amorphous SiO2 with 4.1 OH per nm², reaction O-H* + Hf(MeCp)2Me(OMe) → O-Hf(MeCp)2(OMe)* + CH4 (Hf(MeCp)2Me(OMe) = methoxo(methyl)bis(methylcyclopentadienyl)hafnium) at a full inhibitor layer of acetic acid (bound by AcOH + OH* → C2H3O2* + H2O; 3.4 per nm²), less one molecule per cell,, 1.45 nm² cell, gas at 10 Pa; transition-state theory on ωB97M-V//r2SCAN+rVV10 (remark: not checked against measurements; one patch of a glass that a learned potential made; the slab has a lower form; with estimated vibrations); Arrhenius activation energy of the reaction from the adsorbed state (250 °C): 1.13 eV; log10 of the rate constant of the reaction from the adsorbed state in s⁻¹ (250 °C): 2.1; log10 of the reverse rate constant in s⁻¹ (250 °C): -8.5; log10 of the reaction probability per collision (250 °C): -6.7
pristine W(110), reaction Mo(NtBu)2(NMe2)2 → Mo(NtBu)2(NMe2)* + NMe2* (Mo(NtBu)2(NMe2)2 = bis(tert-butylimido)bis(dimethylamido)molybdenum) at a full inhibitor layer of 3-hexyne (bound by hexyne → C6H9* + ½ H2; 3.4 per nm²), 1.48 nm² periodic slab, gas held at 10 Pa; transition-state theory on rev-vdW-DF2//r2SCAN+rVV10 (remark: not checked against measurements; a higher saddle may lie on the way; its electronic state is in doubt; with estimated vibrations); Arrhenius activation energy of the reaction from the adsorbed state (250 °C): 3.97 eV; log10 of the rate constant of the reaction from the adsorbed state in s⁻¹ (250 °C): -28.9; log10 of the forward rate per site in s⁻¹, ignoring the reverse reaction (250 °C): -38.7
a-Si3N4 surface bearing 4.3 NH2 groups and 4.3 NH groups per nm², reaction N-H* + SiMe2(nOct)(NMe2) → N-SiMe2(nOct)* + HNMe2 (SiMe2(nOct)(NMe2) = (dimethylamino)dimethyl(octyl)silane), 2.33 nm² periodic slab, gas held at 10 Pa; transition-state theory on ωB97M-V//r2SCAN+rVV10 (remark: r2SCAN+rVV10 missed its lab check on sticking probabilities; its edge-sharing tetrahedra may be unusually reactive; one patch of a glass that a learned potential made; the slab has a lower form); Arrhenius activation energy of the reaction from the adsorbed state (250 °C): 1.56 eV; log10 of the rate constant of the reaction from the adsorbed state in s⁻¹ (250 °C): -3.8; log10 of the reverse rate constant in s⁻¹ (250 °C): -6.3; log10 of the reaction probability per collision (250 °C): -13.2
a-Al2O3 (7.2 OH/nm²), reaction O-H* + WF6 → O-WF5* + HF at a full inhibitor layer of acetic acid (bound by AcOH + OH* → C2H3O2* + H2O; 5.4 per nm²), less one molecule per cell,, 1.11 nm² periodic slab, gas held at 10 Pa; transition-state theory on HSE06-D3(BJ)//r2SCAN+rVV10 (remark: not checked against measurements; one patch of a glass that a learned potential made; the reference layer relaxed to a lower form; the slab has a lower form; with estimated vibrations); Arrhenius activation energy of the reaction from the adsorbed state (400 °C): 1.83 eV; log10 of the rate constant of the reaction from the adsorbed state in s⁻¹ (400 °C): -2.7; log10 of the reverse rate constant in s⁻¹ (400 °C): 7.2; log10 of the reaction probability per collision (400 °C): -14.9
bare Cu(111), reaction Hf(NMe2)4 → C8H23HfN4* + H* (by C-H scission; Hf(NMe2)4 = tetrakis(dimethylamido)hafnium) at a full inhibitor layer of benzotriazole (bound by benzotriazole → C6H4N3* + ½ H2; 4.7 per nm²), less one molecule per cell,, 1.48 nm² cell, gas at 10 Pa; transition-state theory on r2SCAN+rVV10 (remark: not checked against measurements; the inhibitors move aside, over an unknown barrier; with estimated vibrations); Arrhenius activation energy of the reaction from the adsorbed state (250 °C): 1.49 eV; log10 of the prefactor of the reaction from the adsorbed state in s⁻¹ (250 °C): 9.9; log10 of the rate constant of the reaction from the adsorbed state in s⁻¹ (250 °C): -4.4; log10 of the reverse rate constant in s⁻¹ (250 °C): 1.1; log10 of the reaction probability per collision (250 °C): -18.3
amorphous HfO2 with 6.7 F per nm², reaction aniline → NHPh* + H* (by N-H scission), 1.19 nm² cell, gas at 10 Pa; transition-state theory on r2SCAN+rVV10 (remark: this method missed its lab check on sticking probabilities; includes a rearrangement of the surface; one patch of a glass that a learned potential made; the slab has a lower form; with estimated vibrations); Arrhenius activation energy of the reaction from the adsorbed state (250 °C): 1.14 eV; log10 of the prefactor of the reaction from the adsorbed state in s⁻¹ (250 °C): 12.5; log10 of the rate constant of the reaction from the adsorbed state in s⁻¹ (250 °C): 1.5; log10 of the forward rate per site in s⁻¹, ignoring the reverse reaction (250 °C): 1.4
H/O/TiN(111) with a full O layer on the next-layer N sites and an H:O ratio of 1:3, H sitting on O, reaction pyridine → C5H4N* + H* (by C-H scission), 0.93 nm² periodic slab, gas held at 10 Pa; transition-state theory on optB88-vdW//r2SCAN+rVV10 (remark: r2SCAN+rVV10 missed its lab check on sticking probabilities; from a constrained structure, not a true saddle; with estimated vibrations); Arrhenius activation energy of the reaction from the adsorbed state (250 °C): 3.71 eV; log10 of the rate constant of the reaction from the adsorbed state in s⁻¹ (250 °C): -23.4; log10 of the reverse rate constant in s⁻¹ (250 °C): -4.6; log10 of the reaction probability per collision (250 °C): -31.9
pristine Mo(110), reaction Hf(MeCp)2Me(OMe) → Hf(MeCp)2Me* + OMe* (Hf(MeCp)2Me(OMe) = methoxo(methyl)bis(methylcyclopentadienyl)hafnium), 1.12 nm² periodic slab, gas held at 10 Pa; transition-state theory on optB88-vdW//r2SCAN+rVV10 (remark: r2SCAN+rVV10 missed its lab check on sticking probabilities; a higher saddle may lie on the way; crowded by its periodic images; the adsorbed molecule has a nearly broken bond); Arrhenius activation energy of the reaction from the adsorbed state (250 °C): 0.67 eV; log10 of the rate constant of the reaction from the adsorbed state in s⁻¹ (250 °C): 6.0; log10 of the forward rate per site in s⁻¹, ignoring the reverse reaction (250 °C): 4.1
pristine Ru(0001), reaction HfCp(NMe2)3 → C11H22HfN3* + H* (by C-H scission; HfCp(NMe2)3 = (cyclopentadienyl)tris(dimethylamido)hafnium) at a full inhibitor layer of (dimethylamino)trimethylsilane (bound by SiMe3(NMe2) → SiC5H14N* + ½ H2; 1.9 per nm²), 1.57 nm² periodic slab, gas held at 10 Pa; transition-state theory on optB88-vdW//r2SCAN+rVV10 (remark: not checked against measurements; an unconfirmed saddle; the inhibitors move aside, over an unknown barrier; with estimated vibrations); Arrhenius activation energy of the reaction from the adsorbed state (250 °C): 0.64 eV; log10 of the rate constant of the reaction from the adsorbed state in s⁻¹ (250 °C): 2.2; log10 of the reverse rate constant in s⁻¹ (250 °C): 3.3; log10 of the reaction probability per collision (250 °C): -12.7